Crystal; Functional; Remark; Migration barrier of the pair of substitutional Co and a vacancy on Cu sites (along [1-10]) [eV]; Migration barrier of the pair of substitutional Co and a vacancy on Cu sites (along [11-6]) [eV]; Migration barrier of the Co interstitial or interstitialcy (along [1-10]) [eV]; Migration barrier of the Co interstitial or interstitialcy (along [11-6]) [eV]
Co diffusion along the Σ19 (331)[1-10] symmetric tilt grain boundary in fcc Cu; PBEsol; the same calculation in r2SCAN missed its lab check; 0.47; 0.51; 0.57; 0.64